Simulation summary

At the vdW-DF2 level, RuNiBi$_2$ (space group P$\bar{3}$m1) (ε$_{biax}$ = -0.8% in the (0001) plane) shows a density of electronic states g(E) within roughly 0.2 eV on either side of the Fermi level of 0.882 states/eV per atom, a strain energy per atom of 0.901 meV per atom and a mean in-plane normal stress in the tension-positive convention of -0.870 GPa.
According to DFT-PBE, B$_2$NAs (space group P3m1) has a ρ of 4.630 g cm⁻³, an average nearest-neighbour interatomic distance of 1.733 angstrom, an a-axis length of 3.016 angstrom, a lattice parameter c of 5.034 angstrom and a ⟨d$_{NN}$⟩ (As site, 4-fold coordination) of 1.981 angstrom.
According to DFT (LDA), AgAl$_3$ (space group P4/mmm) (ε$_{biax}$ = -3% in the (001) plane) has a volume per atom of 15.1 A^3/atom.
According to DFT-PBEsol, β-Si$_3$N$_4$ (ε$_{biax}$ = +2% in the (0001) plane) (remark: doubtful) has a harmonic average of the effective mass of holes over crystal directions of 1.171 m₀ and a strain energy per atom of 13.91 meV per atom.